Cl₇GdH₃₂N₁₆SeZn₃ in Pm | r²SCAN+rVV10 | cell volume per atom: 9.9 A^3/atom